When an O atom (bonded to 1 In, 1 Ga and 2 Zn at 1.94 to 2.28 Å) in amorphous InGaZnO$_4$ generated with a cooling rate of 270 K/ps (defect-free, quenched sample 7) is calculated with HSE06 on r²SCAN geometries (remark: such values missed their lab check; a learned potential made the glass), the quadrupole coupling C_Q of ¹⁷O is 2.53 MHz.